Calculated properties

| Crystal | Symmetry | Case | Functional | Remark | Result |
|---|---|---|---|---|---|
| Ge(111):H with one H bonded to each outermost Ge | - | reaction Ge-H* + MoO2Cl2 → Ge-MoO2Cl* + HCl (ligand exchange on a hydrogen-ended surface), 1.25 nm² slab cell | rev-vdW-DF2//r2SCAN+rVV10 | not checked against measurements | E_a from the adsorbed state 1.13 eV; apparent activation energy (TS relative to the separated reactants) 0.86 eV; reverse barrier from the adsorbed products 0.46 eV; overall energy barrier including desorption (largest rise from any state to a later one) 1.13 eV |
| zero-bias MIM junction of FE Hf0.5Zr0.5O2(001) (Pca2_1) with W(110) on both sides | - | 8 cation planes thick, ordered alloy, bcc W strained to fit the film, abrupt single-domain model, polarization counted from cubic fluorite, with 1/2 H added for each outermost cation at its top interface, polarized toward the top interface, planes counted from the interface that the polarization points away from | r2SCAN+rVV10 | not checked against measurements | N(E_F) in cation plane 1 0.10 per eV per cation; N(E_F) in cation plane 2 0.0058 per eV per cation; N(E_F) in cation plane 3 0.00029 per eV per cation; N(E_F) in cation plane 4 2.3e-05 per eV per cation; N(E_F) in cation plane 5 5.2e-05 per eV per cation; N(E_F) in cation plane 6 0.00048 per eV per cation |
| gaseous GeMe2(CH2tBu) | - | name: dimethyl(neopentyl)germanium | ωB97M-V//ωB97X-D3(BJ) | not checked against measurements | adiabatic electron affinity 1.34 eV |
| gaseous TiF4(NH3) | - | name: amminetetrafluorotitanium | ωB97M-V//ωB97X-D3(BJ) | not checked against measurements | ionisation energy (vertical) 12.74 eV; adiabatic ionization energy (AIE) with the cation as a loose complex of fragments 10.35 eV; EA_v 0.23 eV; adiabatic electron affinity 1.24 eV; vertical detachment energy of the anion 2.13 eV |
| InAl7N8 | Cm | Nb on In's site, an ordered alloy | DD-RSH-CAM | a further charge may be stable | max. stable charge state q 2 e; minimum stable charge q_min 0.00 e |
| IrAl3 | P6_3/mmc, no. 194 | point defect O_{i} | r2SCAN | the lattice has imaginary phonons in one or more functionals | relaxation volume in a 192-site supercell 6.1 Å3; distance from the point-defect atom to the closest aluminum atom 1.84 angstrom; net atomic charge of the O defect atom from Bader analysis -1.89 e |
| amorphous InGaZnO4 surface at a coverage of 6.9 OH per nm² | - | surface O atom (bonded to Ga and In, and to Al of the adsorbate; 1.2 Å below the adsorbate-free surface's top heavy atom) beside the adsorbed product of the step O-H* + AlMe3 → O-AlMe2* + CH4, at a coverage of 0.86/nm² | r2SCAN ΔSCF on r2SCAN+rVV10 geometries | its lab check passed, but had no case like this; one small patch, and a learned potential made the glass; the surface is metastable, as it has a lower form; the product may have lower forms | O 1s core-level binding energy (CLBE, from the surface's pre-adsorption vacuum level, aligned to one measured peak) 535.31 eV; ΔE_B(O 1s) relative to the substrate line 0.76 eV; initial-state O 1s chemical shift referenced to the substrate signal 0.06 eV; final-state contribution to the O 1s core-level shift relative to the substrate peak 0.70 eV |
| W adatom on suspended graphene with a 5-7 tilt grain boundary (misorientation angle 21.8°) | - | - | rev-vdW-DF2 on r2SCAN+rVV10 geometries | the same calculation in r2SCAN+rVV10 missed its lab check | maximum binding energy over all sites, relative to the free atom (positive = bound) 1.40 eV; E_TS − E_free atom for penetration through the sheet 1.03 eV; ΔE_min (ref. adatom on pristine sheet) -0.72 eV; E_TS for penetration vs. adatom on the pristine sheet 1.71 eV |
| NaCl-type GaN with Er substituting 50% of the cations | - | zero pressure, one Ga24Er24N48 SQS | PBEsol | the same calculation in r2SCAN+rVV10 missed its lab check | energy above the wurtzite phase 217.4 meV per formula unit |
| conversion of surface-bound cyclo[C(CC)CCC(CH)CHCH] to cyclo[C(C)CCC(CC)CHCH] by O adatoms, with OH* as co-product, on Ru(10-15) | - | - | rev-vdW-DF2 | not checked against measurements | reaction energy for separately adsorbed reactants and products 0.57 eV |
| clean NiAl(110) | - | C atom (bonded to O and 2 C, and to Ni of the surface; one of 2 alike) of intact adsorbed hexafluoroacetylacetone (enol), at a coverage of 1.08/nm² | RPBE ΔSCF on r2SCAN+rVV10 geometries | not checked against measurements | core-level C 1s binding-energy shift (relative to C bonded to O and 2 C in gaseous Hhfac, 1.31, 1.36 and 1.52 Å from its heavy neighbours, after adding the adsorbate-free surface's work function) -3.54 eV |
| oxygen vacancy near the a-Al2O3/a-SiO2 interface | - | 2.1 Å into the amorphous Al2O3 from interface 1, total charge +1, reaction: H in the O vacancy → the vacancy + H on a nearby anion | r2SCAN + transition-state theory with a kT/h prefactor | one path at one site in one model; the products have a lower arrangement; not checked against measurements | log10 of the ZPE-corrected reverse rate constant in s⁻¹ at 125 °C 10.4; log10 of the ZPE-corrected reverse rate constant in s⁻¹ at 400 °C 11.7 |
| HfSiO4 | I41/amd | Ge on Hf's site, charge 0, atom: Si with 4 O at 1.60 to 1.64 Å, 3.3 Å from the defect | r2SCAN ΔSCF | such values missed their lab check; the frozen core may make Si's shifts 10 to 20% too large | Si 2p core-level binding energy shift from the defect-free crystal -0.50 eV; Si 2p initial-state CLS vs. defect-free bulk -0.49 eV; final-state contribution to the Si 2p core-level shift relative to the perfect crystal -0.01 eV |
| aqueous cleavage of the Si-O bond of Si(OH)2-O in the ring Si(OH)2O(SiH2O) (a cluster model of strained SiO2) by acid hydrolysis with H3O⁺ | - | associative pathway, 3 additional explicit waters, etchant concentration 1 mol/L | ωB97M-V/C-PCM//B3LYP-D4 | this method missed its lab check; the change with temperature is unreliable; probably too high, as the hydronium must stay beside the bond | log₁₀(k_TST/s⁻¹) per bond (80 °C, [etchant] = 1 M) 3.2; log₁₀(k_TST/s⁻¹) per bond (160 °C, [etchant] = 1 M) 3.0 |
| ScNiAl2 | Cmcm, no. 63 | - | r2SCAN with spin–orbit coupling | not checked against measurements | ρ₀λ product along a (constant mean free path approximation) 11.6 ×10⁻¹⁶ Ω m²; b-axis ρ₀λ figure of merit in the constant-mean-free-path approximation 16.3 ×10⁻¹⁶ Ω m²; (ρ₀λ)_c, constant mean free path 24.6 ×10⁻¹⁶ Ω m²; direction-averaged ρ₀λ product (constant mean free path approximation) 15.9 ×10⁻¹⁶ Ω m² |
| H interstitial in amorphous In-Ga-Zn-O (In:Ga:Zn = 2:1:1) | - | average of 4 sites, each surrounded by 1 In + 1 Zn | HSE06 | a learned potential made the glass; probably too shallow; leaves out levels buried in the valence band | occupied KS level of H measured from the conduction-band minimum, q = -1 -1.66 eV |
| N on O's site in amorphous In-Ga-Zn oxide (In:Ga:Zn = 4:1:1) | - | at an O site originally bonded to In at 2.07 Å, In at 2.10 Å, In at 2.23 Å | HISS | a learned potential made the glass; not checked against measurements, and a related check on crystals missed; a single hole may be bound too weakly; one site in one model | (+1/0) thermodynamic transition level below the conduction band edge 0.16 eV; (0/-1) thermodynamic transition level below the conduction band edge 0.54 eV; (+1/0) thermodynamic transition level above the valence band edge 2.94 eV; (0/-1) thermodynamic transition level above the valence band edge 2.56 eV |
| TiN(001)–amorphous Al2O3–TiN(001) junction with O added at an areal density of 5.2 nm⁻² | - | Ti atom (bonded to 1 O at 1.90 Å and 6 N at 2.10 to 2.35 Å; bonded to the added O; 4.3 Å into the electrode from the electrode's outer plane) at interstitial O (3.2 Å into the electrode from the electrode's outer plane) in a stack | LAK ΔSCF on r2SCAN geometries | atoms' shifts narrowly missed their lab check; one small model of the interface; the stack has a lower, rebuilt form | Ti 2p3/2 CEBE (zero at E_F, scale calibrated to one measured line) 455.19 eV; Ti 2p core-level shift relative to the mean binding energy inside the defect-free electrode 0.27 eV |
| the aqueous cleavage of the Si-N bond of Si(OH)3-NH2 (a cluster model of silicon nitride) by water | - | 1 further explicit water, in pure water, associative path | ωB97M-V/SMD//B3LYP-D4 | this method missed its lab check; ωB97M-V's Si-N barriers are far below those from measured etch rates | ΔG‡(25 °C, largest rise from reactants or any earlier minimum) 67.7 kJ mol⁻¹; log10 of the Eyring rate constant per bond (s⁻¹) in pure water at 25 °C 0.9 |
| a single Cu adatom at an A step (with a square microfacet) of Pt(111) | - | - | transition-state theory on PBEsol | the same calculation in r2SCAN+rVV10 missed its lab check on barriers | on-terrace surface-diffusion hopping rate per path at 25 °C 1.2e+09 s⁻¹; on-terrace surface-diffusion hopping rate per path at 100 °C 5.7e+09 s⁻¹; on-terrace surface-diffusion hopping rate per path at 250 °C 3.2e+10 s⁻¹; on-terrace surface-diffusion hopping rate per path at 400 °C 8.5e+10 s⁻¹ |
| Tl3Lu5 | P6_3/mcm, no. 193 | r2SCAN-optimized geometry | r2SCAN + Boltzmann transport with a constant relaxation time | this method missed its lab check on Hall coefficients for a constant mean free path; the mean Hall coefficient's sign depends on the scattering that is assumed | weak-field ordinary Hall coefficient at 295 K with the magnetic field along the a axis -7.63 ×10⁻¹⁰ m³/C; initial slope dρ_H/dB of the ordinary Hall resistivity at 295 K for B ∥ c (negative if electron-like) 0.999 ×10⁻¹⁰ m³/C; directional mean of the ordinary Hall coefficient for ω_cτ ≪ 1 at 295 K (R_H < 0 for electrons) -4.75 ×10⁻¹⁰ m³/C |
| MoHO2I* + H* → MoO2I* + H2* on Mo(110) | - | - | harmonic transition-state theory on RPBE//rev-vdW-DF2 | only an estimate, as no saddle converged | log10 of the site-normalized forward rate constant in s⁻¹ at unit coverages, 200 °C 1.6; log10 of the site-normalized forward rate constant in s⁻¹ at unit coverages, 300 °C 3.9; log10 of the site-normalized forward rate constant in s⁻¹ at unit coverages, 400 °C 5.6 |
| amorphous SiO2 surface at a coverage of 4.1 OH per nm² | - | C atom (in C4H12N, which has no bond to the surface; bonded to N and 3 C) of reacted tBuNH2 (turned into C4H12N (with H from the slab, with no bond to the surface)), at a coverage of 0.69/nm² | PBEsol ΔSCF on r2SCAN+rVV10 geometries | its lab check passed, but had no case like this; one small patch, and a learned potential made the glass; the surface is metastable, as it has a lower form; other products may be lower | C 1s core-level binding energy (CLBE, from the surface's pre-adsorption vacuum level, aligned to one measured peak) 292.52 eV |
| the reaction CH2CCHCH* + O* → CHCHCCH* + OH* on Rh(111) | - | - | optB88-vdW//rev-vdW-DF2 | not checked against measurements | reaction energy for separately adsorbed reactants and products 0.27 eV |